The reaction O-H* + AlMe2(OiPr) → O-AlMe2* + iPrOH (AlMe2(OiPr) = isopropoxodimethylaluminium) at a full inhibitor layer of bis(dimethylamino)dimethylsilane (bound by SiMe2(NMe2)2 + H* → SiC4H12N* + C2H7N; 2.1 per nm²) on amorphous SiO₂ with 4.1×10¹⁴ OH/cm² (1.45 nm² periodic slab, gas held at 10 Pa) was studied in transition-state theory on HSE06-D3(BJ)//r2SCAN+rVV10 (remark: not checked against measurements; from a constrained structure, not a true saddle; one patch of a glass that a learned potential made; the slab has a lower form; the top may be a constrained point on the way into the layer; with estimated vibrations), where its log10 of the site-normalised net rate (s⁻¹) at 150 °C, parallel reactions not considered equals 3.8, its log10 of the site-normalised net rate (s⁻¹) at 250 °C, parallel reactions not considered equals 2.5 and its log10 of the site-normalised net rate (s⁻¹) at 350 °C, parallel reactions not considered equals 1.6.